We ran GGA-PBEsol on a neutral Hf vacancy defect (VHf) in HfCoSi [Imm2, orthorhombic] (-0.75% biaxial strain in the (110) plane of the ordered structure, 24-atom supercell) and found that its mean outward shift of the defect site's first shell of neighbours is -0.967 Å and its largest shift of a host atom is 0.986 Å.